Computed values

* clean Mo(110), surface Mo atom (bonded to H and 10 Mo, and to C and Mo of the adsorbate; 0.1 Å above the adsorbate-free surface's top heavy atom; one of 2 alike) beside reacted Mo(C6H6)2 (split into C12H11Mo (on Mo) and H (on Mo)), θ = 0.89 nm⁻²: r2SCAN ΔSCF on r2SCAN+rVV10 geometries (remark: its lab check passed, but had no case like this; other products may be lower) Mo 3d5/2 core-level binding energy relative to E<sub>F</sub> (calibrated against one experimental peak) 227.81 eV, binding energy offset of the molybdenum 3d5/2 photoemission peak from the substrate's own peak -0.09 eV, ΔBE_initial(Mo 3d5/2) vs. substrate peak 0.02 eV, Mo 3d5/2 XPS shift due to final-state effects, measured from the substrate's own peak -0.11 eV